DFT (r2SCAN) predicts that a N–N defect pair (N_O–N_O) in rhombohedral LaAlO3 (R-3c, #167) (energetically preferred configuration in each charge state) (remark: rough, as the host's stress is far from linear; depends on the cell's size; not checked against measurements) has a pressure coefficient of the energy separation from the VBM up to the (+4/+3) level of -29 meV/GPa and a pressure coefficient of the energy separation from the (+4/+3) level up to the CBM of 23 meV/GPa.